| formula | space group | method | bulk modulus K [GPa] |
|---|---|---|---|
| Cu3Zr2Si | No. 166 | PET-OMat-S (machine-learned potential) | 126 |
| Zn2CdSe2Te | No. 36 | GGA-PBEsol | 55 |